Calculated properties

Q: What does PBEsol on HSE06 bands give for electrons in ilmenite-type ZnTiO3 in R-3 (remark: At their thermal speed the carriers would travel less than 0.5 nm between collisions, so transport in bands, which the calculation assumes, doesn't hold)?
A: The conductivity effective mass along a at room temperature is 2.6 mₑ and the transport effective mass in the c direction at room temperature is 6.5 mₑ.

Task: estimate the PBEsol on HSE06 bands result for electrons in Zn2PN3 in Cmc21 (remark: Along at least one direction, the mobility isn't converged).
Answer: conductivity effective mass along a at room temperature 0.39 mₑ, conductivity effective mass along b at room temperature 0.34 mₑ and transport effective mass in the c direction at room temperature 0.32 mₑ